Simulation summary

formula & space group & system & functional & density of states within about 0.2 eV of the Fermi level [states/eV per atom] \\
\hline
ScHfIn & P4/nmm, No. 129 & - & GGA-PBEsol & 0.830 \\
In5PSb4 & Cmmm & at 1 GPa & r2SCAN meta-GGA & 0.437 \\